LDA run on ordered Sn0.5Si0.5O2(110) (C222_1), 15.8 Å thick film (remark: doubtful: it includes the strain energy of another functional's geometry) finished: E_surf = 0.46 J/m²
PBE run on Tl3Gd(111) (Pm-3m), 5.5 Å thick film finished: E_surf = 0.54 J/m²
r²SCAN run on Sn8AuPd(010) (C222), 17.3 Å thick film finished: WF = 4.09 eV
PBE run on NbVO4(010) (P2_1/c), 9.4 Å thick film (remark: doubtful: it includes the strain energy of another functional's geometry) finished: E_surf = 0.87 J/m²